Crystal & Space group & Case & Theory & out-of-plane strain ε$_{⊥}$ for the (0001) orientation [%] \\
\hline
rhombohedral BiAlO3 & R3c & -1% biaxial strain in the (0001) plane & DFT (PBEsol) & 0.484 \\
WSeTe & P-6m2 & +0.75% biaxial strain in the (0001) plane & PBE+D3(BJ) & -0.298 \\
TiO$_{2}$ (titanium oxide) & P3$_{2}$21 & +1.6% biaxial strain in the (0001) plane & DFT (PBEsol) & -2.127 \\
MgCd$_{2}$SeTe$_{2}$ & P3m1 & +1% biaxial strain in the (0001) plane & DFT (PBE) & -0.778 \\
2H-GaCuO$_{2}$ & - & +3% biaxial strain in the (0001) plane & DFT (PBEsol) & -1.298 \\
TaMo$_{3}$S$_{8}$ (tantalum molybdenum sulfide) & P$\bar{6}$m2 & +3% biaxial strain in the (0001) plane & PBE+D3(BJ) & -0.808 \\
Ga2TeS & P-6m2 & -1.5% biaxial strain in the (0001) plane & PBE+D3(BJ) & 0.844 \\
YAuO2 & P63/mmc & +3% biaxial strain in the (0001) plane & DFT (PBE) & -1.933 \\
ScIn$_{2}$GaO$_{6}$ (scandium indium gallium oxide) & R3 & -3% biaxial strain in the (0001) plane & DFT (PBE) & 2.829 \\
ZrMoS4 & P-6m2 & +1% biaxial strain in the (0001) plane & rev-vdW-DF2 & -0.373 \\
Co-Cu compound CoCu & P3m1 & +1.5% biaxial strain in the (0001) plane & DFT (PBE) & -0.904 \\
La$_{2}$FeAlO$_{6}$ (lanthanum iron aluminum oxide) & R$\bar{3}$ & +3% biaxial strain in the (0001) plane & DFT (PBEsol) & -2.100 \\
Cd$_{5}$LiO$_{3}$F$_{5}$ & R3m & +0.5% biaxial strain in the (0001) plane & DFT (PBEsol) & -0.555 \\
La-Ir-Ag compound La$_{3}$Ir$_{8}$Ag & R3m & +1.5% biaxial strain in the (0001) plane & DFT (PBEsol) & -1.195 \\
ordered Ga$_{0.5}$Al$_{0.5}$As & R3m & -2.4% biaxial strain in the (0001) plane & DFT (PBEsol) & 1.258 \\
ordered Cd$_{0.5}$Zn$_{0.5}$O & P3m1 & -2.4% biaxial strain in the (0001) plane & DFT (PBEsol) & 2.265 \\
PdNiAgIn2 & P3m1 & -1.5% biaxial strain in the (0001) plane & DFT (PBEsol) & 1.248 \\
ordered WS$_{0.25}$Se$_{1.75}$ & P3m1 & +1% biaxial strain in the (0001) plane & PBE+D3(BJ) & -0.358 \\
Mo3ReS8 & P-6m2 & -3.6% biaxial strain in the (0001) plane & r2SCAN+D3(BJ) & 2.166 \\
A-type Lu$_{2}$O$_{3}$ & P$\bar{3}$m1 & +1.5% biaxial strain in the (0001) plane & DFT (PBEsol) & -1.672 \\
Pt-Cu-Al compound PtCuAl$_{3}$ & P3m1 & +1% biaxial strain in the (0001) plane & DFT (PBE) & -0.426 \\
PtSiCSn & P3m1 & -0.75% biaxial strain in the (0001) plane & rev-vdW-DF2 & 0.392 \\
LiNbO$_{2}$ (lithium niobium oxide) & P6$_{3}$/mmc & +0.5% biaxial strain in the (0001) plane & DFT (PBE) & -0.160 \\
NbTe$_4$W & P$\bar{6}$m2 & -2% equibiaxial strain in (0001) & rev-vdW-DF2 & 1.437 \\